Calculated properties

superlattice of alternating rutile TiO2 and GeO2 layers in the (101) orientation, 2 and 1 cation planes in turn, stress-free | DFT (LDA) (remark: not checked against measurements) | energy relative to 0.667 rutile TiO2 + 0.333 rutile GeO2 67.8 meV per formula unit